Simulation summary

DFT (LDA) predicts that a bilayer of PtSSe (Se-Pt-S from the bottom) on H-MoTe2 sliding from AbA BaC to AbA CbA stacking (sites lettered from the bottom, anions in capitals, strained to a common lattice) (remark: not checked against measurements; the LDA lacks long-range dispersion) has a binding energy between AbA BaC-stacked layers of 13.75 meV/Å².
optB86b-vdW gives a stack of α-In2Se3 (fourfold side up), α-In2Se3 (fourfold side down) and α-In2Se3 (fourfold side down) (bottom to top) in AcBbA BaAcB AbBcA stacking (sites lettered from the bottom, anions in capitals) (remark: not checked against measurements; rough, as the gap is nearly or fully closed; sensitive to the choice of valence shells) an interlayer binding energy Eb per interface of 19.28 meV/Å².
optB86b-vdW predicts that a CdCl2 bilayer with antiparallel layers shifting laterally from AbC AcB to AbC BaC stacking order (sites lettered from the bottom, anions in capitals) (remark: not checked against measurements; this method probably binds layers somewhat too strongly) has an interlayer adhesion energy of 15.56 meV/Å², a sliding activation barrier Ea of 13.87 meV per unit cell and an interlayer sliding barrier per unit area of 1.098 meV/Å².
rev-vdW-DF2 gives a three-layer MoS2/WS2/MoS2 vdW heterostack with stacking order AbA-BcB-AbA (sites lettered from the bottom, anions in capitals, strained to a common lattice) (remark: not checked against measurements; this method probably binds layers somewhat too strongly) an interlayer binding energy Eb per interface of 22.41 meV/Å².
rev-vdW-DF2 predicts that a PtS2 bilayer with antiparallel layers shifting laterally from AbC AcB to AbC BaC stacking order (sites lettered from the bottom, anions in capitals) (remark: not checked against measurements; this method probably binds layers somewhat too strongly) has an interlayer adhesion energy of 20.73 meV/Å², a sliding activation barrier Ea of 25.22 meV per unit cell and an interlayer sliding barrier per unit area of 2.316 meV/Å².
rev-vdW-DF2 predicts that an InTe monolayer with the GaSe structure on polar monolayer Ga2Se3 with the α-In2Se3 structure (√3×√3 on 2×2 cells, rotated by 30°, the polar layer strained to fit, the polar layer's dipole towards GaSe-type InTe, which lies on its fourfold side) (remark: not checked against measurements; sensitive to the choice of valence shells) has an interlayer adhesion energy of 12.50 meV/Å² and a van der Waals gap (distance between facing atomic planes) of 3.590 Å.
rev-vdW-DF2 gives a 5-layer stack of BN in Ab Ba Ac Cb Bc stacking (sites lettered from the bottom, anions in capitals) (remark: not checked against measurements; this method probably binds layers somewhat too strongly) an interlayer binding energy Eb per interface of 21.23 meV/Å².
optB86b-vdW predicts that 1L-AlTe (GaSe type) on polar 1L α-In2Se3 (1×1 on 1×1 cells, the polar layer strained to fit, the polar layer's dipole towards GaSe-type AlTe, which lies on its fourfold side) (remark: not checked against measurements; sensitive to the choice of valence shells) has an interlayer adhesion energy of 19.18 meV/Å² and a van der Waals gap (distance between facing atomic planes) of 3.160 Å.
optB86b-vdW predicts that a 4-layer stack of GaSe in AbbA BccB CaaC AbbA stacking (sites lettered from the bottom, anions in capitals) (remark: not checked against measurements; sensitive to the choice of valence shells) has an interlayer binding energy Eb per interface of 18.73 meV/Å².
optB86b-vdW predicts that a PtS2 monolayer on a polar single-layer CuGaP2Se6 substrate (√3×√3 on 1×1 cells, rotated by 30°, the polar layer strained to fit, the polar layer's dipole towards PtS2, which lies on its side with the Cu) (remark: not checked against measurements; the polarity is only the starting one, as the polar layer doesn't keep both; sensitive to the choice of valence shells) has an interlayer adhesion energy of 23.89 meV/Å² and a van der Waals gap (distance between facing atomic planes) of 2.960 Å.
rev-vdW-DF2 gives a bilayer of HfSSe (S-Hf-Se from the bottom) on HfSSe (Se-Hf-S from the bottom) sliding from AcB CaB to AcB AbC stacking (sites lettered from the bottom, anions in capitals) (remark: not checked against measurements; sensitive to the choice of valence shells) an interlayer adhesion energy of 17.59 meV/Å², a sliding activation barrier Ea of 11.98 meV per unit cell, an interlayer sliding barrier per unit area of 1.024 meV/Å² and a peak interlayer shear stress τ_max of 242 MPa.
optB86b-vdW predicts that an antiparallel bilayer of CdI2-type ZnBr2 on PtSe2 sliding from AbC AcB to AbC BaC stacking (sites lettered from the bottom, anions in capitals, strained to a common lattice) (remark: not checked against measurements; sensitive to the choice of valence shells) has a layer–layer binding energy per unit area, AbC BaC stacked of 18.51 meV/Å², a sliding energy barrier per unit cell out of AbC BaC stacking of 14.83 meV per unit cell, a sliding energy barrier per unit area, starting from AbC BaC stacking of 1.238 meV/Å², a sliding energy barrier per unit cell out of AbC AcB stacking of 12.17 meV per unit cell and a peak interlayer shear stress out of AbC BaC stacking of 271 MPa.
optB86b-vdW gives a HfSe2 monolayer on a polar single-layer CuBiP2Se6 substrate (√3×√3 on 1×1 cells, rotated by 30°, the polar layer strained to fit, the polar layer's dipole away from HfSe2, which lies on its side without the Cu) (remark: not checked against measurements; sensitive to the choice of valence shells) an interlayer adhesion energy of 21.67 meV/Å² and a van der Waals gap (distance between facing atomic planes) of 3.120 Å.
rev-vdW-DF2 predicts that 5-layer WSe2 with AbA BcB AbA BcB CbC stacking (sites lettered from the bottom, anions in capitals) (remark: not checked against measurements; sensitive to the choice of valence shells) has an interlayer binding energy Eb per interface of 22.63 meV/Å².
DFT (LDA) predicts that an antiparallel bilayer of CdI2-type PbBr2 sliding from AbC AcB to AbC BaC stacking (sites lettered from the bottom, anions in capitals) (remark: not checked against measurements; the LDA lacks long-range dispersion) has an interlayer adhesion energy of 7.85 meV/Å².
rev-vdW-DF2 predicts that monolayer H-WTe2 on a polar monolayer of α-In2Se3 (2×2 on √3×√3 cells, rotated by 30°, the polar layer strained to fit, the polar layer's dipole away from H-WTe2, which lies on its sixfold side) (remark: not checked against measurements; rough, as the gap is nearly or fully closed; sensitive to the choice of valence shells) has an interlayer adhesion energy of 17.29 meV/Å² and a van der Waals gap (distance between facing atomic planes) of 3.490 Å.